Computed values

Within r²SCAN-D4/SMD//B3LYP-D4, the aqueous Si(CH₃)₂(NH₂)-NHSiH₃ + H₂F₃⁻ reaction (Si–N cleavage, SiCN cluster model) (3 further explicit waters, etchant at 1 mol/L, associative path) (remark: this method missed its lab check; in ωB97M-V/SMD it lies below a neighboring minimum, so is no barrier from that side) is found to have a ΔG‡ of TS4 (Si–N bond scission) measured from the separated reactants at 25 °C of -22.0 kJ mol⁻¹.
Within PBE0-D3(BJ)/SMD//B3LYP-D4, the aqueous cleavage of the Si-O bond of SiF-O at a corner of the prism Si₆O₉, on the edge between its two triangles, whose other corners bear H (a cluster model of SiO₂) by H₃PO₄ (3 further explicit waters, etchant at 1 mol/L, associative path) (remark: this method missed its lab check; the vibrations don't confirm a saddle) is found to have a ΔG‡ of TS4 (Si–O bond scission) measured from the separated reactants at 25 °C of 65.7 kJ mol⁻¹.
Within r²SCAN-D4/SMD//B3LYP-D4, aqueous-phase Ge-O bond scission by HF in the SiGe oxide model cluster Ge(OH)F₂-OSiH₃ (3 further explicit waters, etchant at 1 mol/L, associative path) (remark: this method missed its lab check) is found to have a ΔG‡ of TS4 (Ge–O bond scission) measured from the separated reactants at 25 °C of 3.0 kJ mol⁻¹ and a G_rel of the product complex (25 °C, reference: infinitely separated reactants) of -17.4 kJ mol⁻¹.
Within PBE0-D3(BJ)/SMD//B3LYP-D4, Ge–N bond scission in GeF₃-NH₂ (oxidized Ge nitride surface cluster) by aqueous HF in the presence of H₃O⁺ (3 further explicit waters, etchant at 1 mol/L, its parts already together, associative path) (remark: this method missed its lab check) is found to have a relative Gibbs free energy of transition state 4 at 25 °C (Ge–N bond cleavage and H transfer, separated reactants = 0) of 20.0 kJ mol⁻¹ and a G_rel of the product complex (25 °C, reference: infinitely separated reactants) of -100.6 kJ mol⁻¹.
Within ωB97M-V/C-PCM//B3LYP-D4, the aqueous-phase reaction of HF plus H₃O⁺ with the zirconium silicate model cluster ZrF₃–OSi(OH)₃ that breaks the Zr–O bond (3 further explicit waters, etchant at 1 mol/L, its parts already together, a path on which the metal first binds the new group) (remark: this method missed its lab check; includes the metal's uptake of water; the metal may hold too few waters; forms with a further bridge, which can be much lower, were left out) is found to have a ΔG‡ of TS4 (Zr–O bond scission) measured from the separated reactants at 25 °C of -86.8 kJ mol⁻¹ and a G_rel of the product complex (25 °C, reference: infinitely separated reactants) of -88.0 kJ mol⁻¹.